HSE06 run on K₂Li₂RhO₄ [C2/m] finished: net moment = 0.11 μB/atom
MACE-MPA-0 (machine-learned potential) run on Lu₂ZnGe₂ [Immm] finished: lowest optical phonon at the zone centre (negative if imaginary) = 75.60 cm⁻¹